Crystal	Symmetry	Case	Method	Remark	HSE06 depth of the valence band maximum below the vacuum level [eV]	Electron affinity (EA) from the HSE06 hybrid functional [eV]
magnesium selenate	Cmcm, no. 63	(112) surface plane	HSE06, as a correction to r2SCAN+rVV10	about 0.3 eV less on a face of like energy	9.54	4.61